Simulation summary

- sphalerite (ZnS), Si(Zn) defect: HSE06 nearest-neighbour distance dNN of Si (neighbour: S), charge 0 2.28 angstrom, Si off-site displacement, q = 0 1.39 angstrom